First-principles data

Crystal  Symmetry  Theory  Result
Ba12Cl5F19  P-62m  r2SCAN  highest phonon frequency 350 cm-1; highest longitudinal phonon frequency at gamma 350 cm-1; mean phonon frequency 168 cm-1; Debye temperature of the mean phonon frequency 322 K; widest phonon gap 0 cm-1; zero point energy 31.3 meV/atom
La2Rh6P  Fm-3m  r2SCAN  highest mode slope 4.2 cm-1/GPa; highest mode Gruneisen parameter 1.74; least Gruneisen parameter of modes from 50 cm-1 1.0; bulk modulus 157 GPa